First-principles data

At the PBEsol level, TlCr2 in I4/mmm shows a lowest zone-center optical phonon frequency (negative if imaginary) of 125.7 cm^-1. According to HSE06, NiRhV6 in Pm-3 (remark: without LO-TO splitting) has a highest phonon wavenumber at q = 0 (without LO–TO splitting) of 325 cm^-1. According to MACE-MPA-0 (machine-learned potential), InGa3N3As in P3m1 (remark: without LO-TO splitting) has a highest phonon wavenumber at q = 0 (without LO–TO splitting) of 611 cm^-1. According to PBEsol, Sn2Pb2ZnTe5 in Imm2 has a formation energy of -0.27 eV atom⁻¹. According to rVV10, BiSnSe3 in R-3 (remark: without LO-TO splitting) has a highest phonon wavenumber at q = 0 (without LO–TO splitting) of 215 cm^-1. At the r²SCAN level, Ti3MoN4 in Pmmm shows a ρ of 6.381 g/cm³, an average nearest-neighbor distance ⟨d_NN⟩ of 2.107 Å, a length of lattice vector a of 2.988 Å, a unit-cell edge length b of 4.263 Å, a unit cell dimension c of 6.039 Å and a mean bond length between the Mo site and its 6 nearest neighbours of 2.158 Å. At the MACE-MPA-0 (machine-learned potential) level, Ga3AlSb4 in Amm2 shows a cell volume per atom of 29.8 Å³ per atom. At the PBEsol+DMFT level, CrTiAg2S4 in P2/m shows a theoretical band gap of 0.00 eV. According to PBEsol, ZnBa2SbO6 in Fm-3m (lattice fixed to that of Ba2MgSbO6) (remark: doubtful) has an electron-phonon coupling strength λ of 0.400 and a mean free path of electrons at 300 K of 1.916 nm. According to MACE-MPA-0 (machine-learned potential), GaAlIr4Zr2Y2 in C222 (remark: doubtful: the cell and its end members may not have kept one structure) has an YZrIr2Al–YZrIr2Ga mixing energy (I-4m2 endmembers as reference) of -1.354 meV/atom. According to r²SCAN+rVV10, Bi3GaSeTe5 in Pm has a cell volume per atom of 32.5 Å³ per atom. At the PBEsol level, CuPd2Sc in P4/mmm shows a Debye temperature from elastic constants of 362.1 K.